We ran HSE06 hybrid DFT on CuAg3Si2S2Se4 (space group P1, triclinic) and found that its mixing energy relative to Cu2SiSSe2 and Ag2SiSSe2 in the Cmc21 structure is 6.768 meV per atom.